At the rev-vdW-DF2 level, the band of the C-H stretch of CH bonded to two C and Ru (5 modes per cell) at the reacting site after the step O-H* + RuCp2 → O-Ru(C5H5)* + CpH on α-cristobalite SiO2(101) with 4.9 single silanols per nm² (1.6 nm² cell) (remark: the product may have lower forms) shows a mean bond length ⟨r⟩ of the stretching bonds of 1.090 Å. At the r²SCAN+rVV10 level, the band of the symmetric Si-H stretch of SiH3 bonded to Si (one mode per cell) at the reacting site after the step Si2H6(g) → SiH3* + SiH3* (at neighbouring atoms of two dimers in one row (bare Si and bare Ge)) on (2×1) Si(001) with H termination everywhere else (2.4 nm² cell) (remark: the product may have lower forms) shows a mean bond length ⟨r⟩ of the stretching bonds of 1.487 Å and a Cartesian force constant of the bonded pair projected onto the bond axis of 16.4 eV/Å². According to HSE06-D3(BJ), the band of the antisymmetric N-H stretch of weakly hydrogen-bonded NH2 bonded to Si (2 modes per cell) at the reacting site before the step N-H* + SiMe3Cl → N-SiMe2Cl* + CH4 on β-Si3N4(0001) with 6.0 NH2 and 6.0 NH per nm² (1.5 nm² cell) has a mean bond length ⟨r⟩ of the stretching bonds of 1.009 Å.